Compound, Symmetry, Theory, Result
MgHf2Zr2, "Cmcm, orthorhombic", r²SCAN, product of resistivity and electron mean free path along the least favourable axis 39.6 ×10⁻¹⁶ Ω m²; degree of transport spin polarisation 8 %
CsNpWO6, "Imma, orthorhombic", r2SCAN+U, net magnetic moment μ 0.00 Bohr magnetons per atom
LaNi2Ge3, "I4/mmm, tetragonal", r²SCAN, "ħω_p (intraband, unscreened) 3.98 eV; smallest principal value of unscreened ħω_p 2.55 eV; lowest plasmon energy ħω_pl 15.24 eV; localized surface plasmon resonance quality factor −ε1/ε2 at 633 nm 0.01; solar absorptance αs (opaque) 44 %; fraction of daylight transmitted by a 10-nm-thick film 33 %"
MgCdTe2, "Pm, monoclinic", r2SCAN+rVV10, electron m* (∥ b) 0.13 m₀; electron m* (∥ c) 0.14 m₀; me* (⊥ bc) 0.25 m₀
MgZn2Ga, "P4/mmm, tetragonal", r²SCAN, C_abs/V of a small sphere in water (400–700 nm) 4.6 μm²/μm³; C_abs/V of a small sphere in water (700–1350 nm) 1.8 μm²/μm³
MgHfN2, "R-3m, rhombohedral", r²SCAN, average QTAIM charge of Mg 1.72 e; average QTAIM charge of Hf 2.37 e; average QTAIM charge of N -2.05 e
Cs2Rb3ReO6, "C2/m, monoclinic", r²SCAN, theoretical Eg 2.61 eV
Y5Pt2Au2, "Cmce, orthorhombic", r²SCAN, theoretical Eg 0.00 eV